Ba2Ge2Se5 (space group Pnma, #62)
functional: r²SCAN+SOC
r2SCAN+SOC band gap: 1.57 eV

GaAg2Mg6 (space group Immm, #71)
functional: r2SCAN meta-GGA
partial DOS of Ag 4d states at E_F per eV and Ag atom: 0.027
partial DOS of Ga 4s states at E_F per eV and Ga atom: 0.066
partial DOS of Ga 4p states at E_F per eV and Ga atom: 0.47